Simulation summary

1,2,4-triazole adsorbed on α-cristobalite SiO2(101) with 2.4 OSiMe3 and 2.4 OH per nm², coverage 0.61 per nm², intact
functional: r²SCAN+rVV10
remark: distant slab atoms move, so it may depend on the cell's size; one of several forms of this termination
adsorption-induced deformation energy of the surface: 0.24 eV
deformation energy of the adsorbate: 0.02 eV
interaction energy between the distorted adsorbate and distorted surface: -1.16 eV
nonlocal correlation contribution to the adsorption energy (dispersion): -0.33 eV

N(CH3)2 adsorbed on Si-terminated Mo3Si(110)
functional: rev-vdW-DF2
remark: this method missed its lab check
formation energy (gas-phase references: CH4, NH3, H2): 0.97 eV

SnAuCu (I4/mmm)
functional: r²SCAN + spin-orbit coupling
remark: not checked against measurements
ρλ along the a axis at constant λ: 9.52 ×10⁻¹⁶ Ω m²
ρλ along the c axis at constant λ: 16.6 ×10⁻¹⁶ Ω m²
direction-averaged ρ₀λ product (constant mean free path approximation): 11.1 ×10⁻¹⁶ Ω m²

bare W(110), reaction Mo(CO)6 → Mo(CO)5* + CO* at a full inhibitor layer of trichloro(propyl)silane (bound by Si(nPr)Cl3 → SiC3H7* + 3 Cl*; 1.3 per nm²), 1.48 nm² cell, gas at 10 Pa
functional: transition-state theory on r²SCAN+rVV10
remark: not checked against measurements; an unconfirmed saddle; the inhibitors move aside, over an unknown barrier; the product can fall back, so it assumes a further step that takes 1 s; with estimated vibrations
log10 of the site-normalised net rate (s⁻¹) at 150 °C, parallel reactions not considered: 2.3
log10 of the site-normalised net rate (s⁻¹) at 250 °C, parallel reactions not considered: 1.9
log10 of the site-normalised net rate (s⁻¹) at 350 °C, parallel reactions not considered: 1.6

gaseous RhS2, name: rhodium disulfide
functional: PBE0-D3(BJ)//ωB97X-D3(BJ)
remark: not checked against measurements; a ground state's spin is unsure; a species has a lower, rearranged form
adiabatic IP (cation undergoes rearrangement): 7.11 eV
vertical electron affinity (VEA): 2.61 eV

amorphous InGaZnO4 (cooled at 3 K/ps), Ga atom (bonded to 5 O; 3.89 Å from the defect) at an O vacancy (charge +2; the missing O was bonded to 1 In, 1 Ga and 2 Zn; nearest metals Ga at 1.9 Å, In at 2.1 Å, Zn at 2.5 Å, Zn at 2.5 Å and In at 3.7 Å)
functional: LAK on r²SCAN geometries
remark: such values missed their lab check; a learned potential made the glass
NQCC C_Q for Ga-71: 21.5 MHz

(001) SrO/BaO superlattice in the rock-salt structure, 1/1 periodicity in cation planes, stress-free P4mm structure, pseudocubic frame with a ≤ b
functional: DFT-PBEsol
remark: not checked against measurements; functionals disagree on whether it's polar; the cell is polar, so this may be a frozen ferroelectric's response
ionic contribution to the polarization based on formal charges: 11.0 μC/cm²

clean Cu(111) surface, N atom (bonded to 2 C) of intact adsorbed 1,2,4-triazole, adsorbed at a surface density of 1.14 × 10¹⁴ per cm²
functional: r²SCAN on r²SCAN+rVV10 geometries
net Bader charge of the nitrogen atom in the ground state: -1.24 e

Gd dopant on the Hf site at the 180° (110) domain wall in orthorhombic Pca2_1 Hf0.5Zr0.5O2, with the tetragonal pattern reversed and the polar layers in register, cations ordered in planes that alternate along c, charge -1, defect at (0.5, 0.5, 0) of the non-polar parent's cell, one defect per 74 Å² of wall
functional: r²SCAN+rVV10
d_min(Gd) at the lowest-energy domain-wall site: 2.17 Å
Bader charge of Gd at its most stable site at the domain wall: 2.20 e
shortest gadolinium bond in the energetically preferred domain: 2.17 Å
Bader charge on Gd in the energetically favoured domain: 2.20 e

Hf surface vacancy on FeB-structured HfSi(110) with mixed Hf–Si termination, unreconstructed surface
functional: r²SCAN + transition-state theory with r²SCAN vibrations
remark: this method missed its lab check on pure metals' adatoms; a lower path may exist; another, rearranged cut of this plane is lower; this ideal face wouldn't be stable in equilibrium
log10 D of the defect itself, not weighted by its concentration, in cm²/s at 300 °C across [001]: -39.3

Al adatom on Al(111)
functional: transition-state theory on RPBE with r²SCAN+rVV10's prefactor
remark: the same calculation in r2SCAN+rVV10 missed its lab check on barriers; only a scale, as the barrier is under 3 kT
single-path hopping rate in the most favourable direction at 25 °C: 8.1e+11 s⁻¹
single-path hopping rate in the most favourable direction at 100 °C: 1.1e+12 s⁻¹
single-path hopping rate in the most favourable direction at 250 °C: 1.5e+12 s⁻¹
single-path hopping rate in the most favourable direction at 400 °C: 1.8e+12 s⁻¹

clean Mo(110) surface, MoO2Cl2 adsorbed on a full inhibitor layer of benzotriazole (bound by benzotriazole → C6H5N3*; 2.0 per nm²), less one molecule per cell,, simulation cell cross-section 1.54 nm²
functional: transition-state theory on rev-vdW-DF2//r²SCAN+rVV10
remark: not checked against measurements; with estimated vibrations
Arrhenius activation energy for molecular desorption (400 °C): 4.35 eV
common logarithm of k_des in s⁻¹ for the molecularly adsorbed species leaving intact at 250 °C: -23.8
common logarithm of k_des in s⁻¹ for the molecularly adsorbed species leaving intact at 400 °C: -14.4
common logarithm of k_des in s⁻¹ for the molecularly adsorbed species leaving intact at 550 °C: -8.5

gas-phase dissociative ionization e⁻ + SnMe3(CH2Ph) → SnMe3 + CH2Ph⁺ + 2 e⁻
functional: ωB97M-V//ωB97X-D3(BJ)
remark: not checked against measurements
thermochemical threshold E_th(0 K): 9.71 eV

interstitial H in a non-crystalline In-Ga-Zn mixed oxide (In:Ga:Zn = 5:1:6 by moles of metal), total charge -1, H lying 2.55 Å from the closest O and forming bonds of 2.13, 2.17 and 2.17 Å to In
functional: DFT (r2SCAN)
remark: a learned potential made the glass; this method's wavenumbers just missed their lab check
highest H vibrational frequency in the harmonic approximation: 1006 cm⁻¹
Bader charge of H: -0.52 e

the reaction CH3C(CH)NCCH2* → CH3CCH* + CH2CN* on Si-terminated CoSi2(111)
functional: harmonic transition-state theory on r²SCAN+rVV10//rev-vdW-DF2
remark: the same calculation in rev-vdW-DF2 missed its lab check on barriers
log₁₀ of the forward rate constant k_f (s⁻¹) at 200 °C: 0.8
log₁₀ of the forward rate constant k_f (s⁻¹) at 300 °C: 2.9
log₁₀ of the forward rate constant k_f (s⁻¹) at 400 °C: 4.4
log10 of the reverse rate coefficient in s⁻¹ per surface site at 300 °C, for unit coverages of the reacting species: 2.3

amorphous In2O3, O atom (neighbours In at 2.04 Å (which has 5 O), In at 2.24 Å (5 O), In at 2.26 Å (6 O), In at 2.29 Å (7 O); 2.7 Å from the defect) at an O vacancy (charge 0; the missing O was bonded to 4 In; nearest metals In at 1.6 Å, In at 1.8 Å, In at 2.4 Å, In at 2.5 Å and In at 3.7 Å), 1 eV smearing, energy calibration from the experimental ZnO peak position
functional: r²SCAN with half a core hole
remark: such values missed their lab check; a learned potential made the glass
oxygen K-edge XAS onset (0.25 Mb cross-section threshold): 530.93 eV
intensity-weighted mean energy of the O K-edge absorption (528–548 eV): 538.40 eV
1st peak energy in O K-XANES (of 4 peaks): 533.4 eV
O K-edge XAS peak position (peak 2 of 4): 537.8 eV
hν at O K-edge XAS peak 3 of 4: 540.0 eV
O K-edge XAS peak position (4th of 4 peaks): 545.0 eV

fluorinated α-Al2O3(0001), with 15.3 bridging F per nm², recoil ejection of F from the surface, momentum imparted along the outward normal to the topmost atom, F, held to the surface by 2 F-Al bonds, 1.37 nm² surface cell at 0 K
functional: DFT (r2SCAN)
remark: not checked against measurements
frozen-geometry removal energy E_rem of neutral F: 7.85 eV

P-doped 2H-MoS2 (P63/mmc) with 2.08% of S sites substituted (7.7×10²⁰ cm⁻³), bulk layered compound, periodic impurities in the neutral charge state, lattice vectors from r2SCAN+rVV10 before doping, SOC off
functional: r²SCAN on r²SCAN+rVV10 geometries
remark: the same calculation in HSE06 missed its lab check
optical effective mass m*_opt (undoped host, rigid bands, same hole concentration): 0.858 m0
unscreened plasma energy of the undoped host in the rigid-band approximation at the same hole concentration: 1.11 eV

fluorinated monoclinic HfO2(-111) surface with 18.3 F atoms per nm², one impact of a neutral 25 eV Ar atom, incident along the normal, aimed at a point 0.1 Å from the middle of the widest gap between the top atoms, on a line that passes 1.73 Å from F 1.0 Å above the top and 1.85 Å from F 0.3 Å above the top, slab at 0 K
functional: RPBE molecular dynamics
remark: not checked against measurements; the slab relaxed to another structure in this functional; one trajectory, not a mean
E_kin(reflected Ar): 6.15 eV
E_out/E_in for reflected Ar: 24.6 %

rutile SnO2, point defect Mo_{i}
functional: r²SCAN with HSE06 band edges
remark: a lower state may be missing; the guest may have taken a host atom's site; a further charge may be stable
highest stable defect charge state: 6 e

a free-standing (101) film of 8 cation layers cut from polar orthorhombic (Pca21) ZrO2, polar axis c, 1×2 cell, with 3 × (OH⁻ added on the positive face and H⁺ added on the negative face) per 74 Å² cell
functional: PBEsol on r²SCAN+rVV10 geometries
remark: not checked against measurements; sensitive to the arrangement of H
E_vac(P+ face) − E_vac(P− face): 0.84 eV

BH3 adsorbed on the Co(0001) surface
functional: detailed balance with unit sticking on rev-vdW-DF2
remark: this method missed its lab check on binding energies
base-10 logarithm of the desorption rate constant in s⁻¹ at 200 °C: -8.0
base-10 logarithm of the desorption rate constant in s⁻¹ at 300 °C: -3.7
base-10 logarithm of the desorption rate constant in s⁻¹ at 400 °C: -0.7

a single Ru adatom on graphene
functional: transition-state theory on rev-vdW-DF2 with r²SCAN+rVV10's prefactor
remark: the same calculation in r2SCAN+rVV10 missed its lab check on barriers
single-path hopping rate in the most favourable direction at 25 °C: 370 s⁻¹
single-path hopping rate in the most favourable direction at 100 °C: 46000 s⁻¹
single-path hopping rate in the most favourable direction at 250 °C: 1.2e+07 s⁻¹
single-path hopping rate in the most favourable direction at 400 °C: 2.5e+08 s⁻¹

the reaction Ru(CH2CHCHCH2)* → Ru(CH2CHCHCH)* + H* on Ru(10-15)
functional: rev-vdW-DF2
remark: this method missed its lab check
activation barrier relative to the adsorbed reactant: 0.58 eV

amorphous oxide of In and Zn in the atomic ratio 1:1, O atom (bonded to 1 In and 3 Zn at 1.98 to 2.16 Å), no defects, quench #2
functional: HSE06 on r²SCAN geometries
remark: such values missed their lab check; a learned potential made the glass
NQCC C_Q for ¹⁷O: 0.97 MHz

the gas-phase dissociation Al(SiMe3)Cl2⁻ → Al(SiMe3)Cl + Cl⁻
functional: ωB97M-V//ωB97X-D3(BJ)
remark: not checked against measurements
reaction energy for dissociation at 0 K: 2.37 eV

interstitial F at the Σ5(210)[001] STGB in CsCl-type NiAl, solute coverage 1.36 atoms/nm²
functional: r²SCAN + Landauer transport
remark: this method missed its lab check on pure metals' clean boundaries; may not be converged
increase in resistance-area product over the clean boundary: 0.143 fΩ m²
RA: 0.960 fΩ m²
⟨R⟩, average electron reflection probability: 49.4 %
Landauer conductance per unit cross-sectional area: 0.5146 ×10¹⁵ S/m²

single gas-phase pair of neutral Co and Br atoms, zero of energy at infinitely separated atoms, lowest electronic state obtained
functional: scalar-relativistic PBE0
remark: not checked against measurements
energy relative to the separated atoms at R = 2 Å: -2.807 eV

PtCaGe2 (Immm), crystal structure from r²SCAN, cell edges a, b, c in order of increasing length
functional: r²SCAN + spin-orbit coupling + Boltzmann transport with a constant mean free path
remark: the same calculation in r2SCAN missed its lab check; a component's sign depends on the scattering that is assumed; so anisotropic that a polycrystal's value can lie far from the mean
ordinary Hall coefficient for B ∥ a and ω_cτ ≪ 1 at 295 K (R_H < 0 for electrons): -2.08 ×10⁻¹⁰ m³/C
ordinary R_H at 295 K (H ∥ b, low-field limit, negative if electron-like): 1.79 ×10⁻¹⁰ m³/C
initial slope dρ_H/dB of the ordinary Hall resistivity at 295 K for B ∥ c (negative if electron-like): -0.085 ×10⁻¹⁰ m³/C
295 K ordinary Hall coeff. (low field, avg. over directions, − for electrons, + for holes): -0.124 ×10⁻¹⁰ m³/C

Ba2NiSi3 (P-62m), r2SCAN structure
functional: DFT-PBEsol
ρλ along the a axis at constant λ: 56.4 ×10⁻¹⁶ Ω m²
ρλ along the c axis at constant λ: 13.7 ×10⁻¹⁶ Ω m²
ρ_0λ from the directionally averaged conductivity in the constant-mean-free-path approximation: 27.7 ×10⁻¹⁶ Ω m²

gas-phase dissociative ionization e⁻ + Si(NH2)(OMe)2 → Si(OMe)2 + NH2⁺ + 2 e⁻
functional: B2GP-PLYP-D3(BJ)//ωB97X-D3(BJ)
remark: not checked against measurements
thermochemical threshold E_th(0 K): 13.52 eV

a shorted capacitor of polar (Pca21) Hf0.5Zr0.5O2 (001) between W(110) electrodes, 8 cation planes thick, ordered alloy, bcc W strained to fit the film, abrupt single-domain model, polarization counted from cubic fluorite, with W in place of all the outermost cations and 1 O added for each outermost cation at its top interface
functional: PBEsol with a finer k-mesh on r²SCAN+rVV10 geometries
remark: not checked against measurements
net energy change on reversing the polarization from down to up: -0.29 J m⁻²